CaCo₂N₂(10-11) surface [#164] by DFT-r2SCAN -> γ_surf 1.04 J/m²